Calculated properties

| Crystal | Symmetry | System | Theory | Remark | Result |
|---|---|---|---|---|---|
| α-Al2O3 | R-3c | Ga on Al's site next to interstitial H, net spin 0 μB at charge -1 and 1 μB at charge -2 | DFT (r2SCAN) | this method missed its lab check | transition level ε(-1/-2) measured from the VBM 7.03 eV; transition level ε(-1/-2) measured down from the CBM 0.12 eV |
| c-In2O3 | - | Zr_In–N_O, global-minimum configuration found for each charge state | DFT (r2SCAN) | the pair may not be bound; its two charges lie on unlike sites or axes; not checked against measurements | transition level ε(+2/0) measured from the VBM 0.66 eV; linear pressure coefficient of ε(+2/0) − E_VBM -11 meV/GPa; linear pressure coefficient of E_CBM − ε(+2/0) 45 meV/GPa |
| monoclinic HfO2 | P21/c | N on O's site next to Sc on Hf's site, in its lowest form at each charge | DFT (r2SCAN) | the spin is unsure; not checked against measurements | transition level ε(+2/+1) measured from the VBM 0.73 eV; linear pressure coefficient of ε(+2/+1) − E_VBM 4 meV/GPa; linear pressure coefficient of E_CBM − ε(+2/+1) 2 meV/GPa |
| 4H-SiC | P63mc | Cl on C's site next to interstitial F, on the hexagonal site of C, net spin 1 μB at charge +1 and 0 μB at charge 0 | HISS | this method missed its lab check | transition level ε(+1/0) measured from the VBM 2.94 eV; transition level ε(+1/0) measured down from the CBM 0.74 eV |
| wurtzite AlN | P63mc | Ca on Al's site next to S on N's site, in its lowest form at each charge | DD-r²SCAN | not checked against measurements | transition level ε(+1/0) measured from the VBM 1.31 eV; linear pressure coefficient of ε(+1/0) − E_VBM 2 meV/GPa; linear pressure coefficient of E_CBM − ε(+1/0) 42 meV/GPa |
| alpha-quartz SiO2 | - | V_Si–Ge_Si, global-minimum configuration found for each charge state | hybrid DFT (HSE06) | depends on the cell's size; not checked against measurements | transition level ε(0/-1) measured from the VBM 3.85 eV; linear pressure coefficient of ε(0/-1) − E_VBM -322 meV/GPa; linear pressure coefficient of E_CBM − ε(0/-1) 427 meV/GPa |
| baddeleyite (ZrO2) | - | Tc_Zr, overall spin moment 0 μB when the defect charge is +3, 1 μB when it is +2 | hybrid DFT (HSE06) | the host itself traps this carrier about as well | transition level ε(+3/+2) measured from the VBM 0.66 eV; transition level ε(+3/+2) measured down from the CBM 4.63 eV |
| MgZnSe2 | P-4m2, #115 | Hf_Zn, alloy with an ordered atomic arrangement | DD-RSH-CAM | spin-orbit coupling matters here, and is left out; less sure for a partly filled d or f shell | transition level ε(+2/+1) measured from the VBM 2.36 eV; transition level ε(+2/+1) measured down from the CBM 1.40 eV |
| HfZrO4 | Pc, #7 | H_i–Y_Zr, total spin moment of 1 μB in the -1 charge state and 0 μB in the -2 charge state, with a metastable structure in the -1 charge state | DFT (r2SCAN) | one charge is never the lowest (negative U); this method missed its lab check | transition level ε(-1/-2) measured from the VBM 1.70 eV; transition level ε(-1/-2) measured down from the CBM 2.76 eV |